First-principles data

formula, space group, case, functional, result
C15 LaMg2, Fd-3m, (331) surface, r²SCAN, electron work function 3.15 eV
Sc4Ru3Ga, R-3m, -, r²SCAN, V/N 16.8 Å³ per atom